With HSE06 hybrid DFT, we obtain for the (110) facet of cubic Cs2SiH6 (Fm-3m, no. 225) (8.9 Å thick film) an electron affinity χ of 1.66 eV.

With r2SCAN+SOC, we obtain for the (110) facet of cubic Cs2AgGaCl6 (Fm-3m, no. 225) (10.8 Å thick film) (remark: doubtful: it includes the strain energy of another functional's geometry) a surface energy σ of 0.22 J/m^2.

With DFT-LDA, we obtain for a neutral O monovacancy (V(O)) (next to 1 Sn and 3 Zn) in orthorhombic MgZn3Sn2O8 (Imm2, no. 44) (28-atom simulation cell) a theoretical largest energy gap near the Fermi level of 0.866 eV and a theoretical HOMO-LUMO energy gap ΔE_HL of 0.866 eV.

With HSE06 hybrid DFT, we obtain for the (10-10) surface of MgFe2 (P63/mmc) (12.4 Å film) (remark: doubtful: it includes the strain energy of another functional's geometry) a surface energy σ of 1.21 J/m^2.

With HSE06 hybrid DFT, we obtain for monoclinic MgCdHf2Pt3 (Pm, no. 6) a formation energy from the elements of -0.92 eV per atom.

Calculations on the (010) facet of monoclinic IrAsTe (P21/c, no. 14) (12.3 Å thick film) with DFT (PBEsol) yield an E_vac − E_VBM of 4.82 eV.

Calculations on the (11-20) surface of Sr2CoCuP2 (P-6m2) (7.8 Å film) with DFT (PBEsol) yield a workfunction of 3.21 eV.

With r2SCAN meta-GGA, we obtain for a neutral La monovacancy (V(La)) (14-fold site) in tetragonal La3YGa4 (P4/mmm, no. 123) (32-atom cell, μ_i = μ_i(pure element)) an E_form of 2.51 eV.

With DFT (PBEsol), we obtain for monoclinic YSc5S6 (C2/m, no. 12) a formation energy from the elements of -2.03 eV per atom.

With rVV10, we obtain for rhombohedral NiI3 (R-3, no. 148) a spin polarisation of the electronic states near the Fermi level of 88.47 % and a largest local magnetic moment (spin contribution) of 0.692 μ_B.

With N12, we obtain for Ti2BN (Cmcm) (remark: doubtful: it includes the strain energy of another functional's geometry) a formation energy from the elements of -1.36 eV per atom.

With DFT (PBEsol), we obtain for the (101) surface of Ag3Cu (P4/nmm) (8.4 Å film) a surface energy σ of 1.30 J/m^2.

With DFT-LDA, we obtain for a Si-for-Ge substitution (Si(Ge)) (site 3 of 5) in tetragonal Ti4ZnGe7 (I-4m2, no. 119) (doped with 7.14% silicon) a mean density of states in a window of roughly ±0.4 eV centred on E_F of 0.393 states/eV per atom.

Calculations on a Ru-for-Ga substitution (Ru(Ga)) in chalcopyrite silver gallium disulfide (site fraction 1/10) with r2SCAN meta-GGA yield a substitution energy of 2.92 eV.

Calculations on the neutral Cu interstitial (Cu(i)) in rhombohedral Ga6AlPAs6 (R3m, no. 160) (42-atom simulation cell) with HSE06 hybrid DFT yield a theoretical largest energy gap near the Fermi level of 1.156 eV and a theoretical HOMO-LUMO energy gap ΔE_HL of 0.000 eV.

Calculations on Cu substituting for Pt in PtPd6Au (P4/mmm) (1 in 4) with DFT (PBEsol) yield a mean density of states in a window of roughly ±0.4 eV centred on E_F of 1.479 states/eV per atom.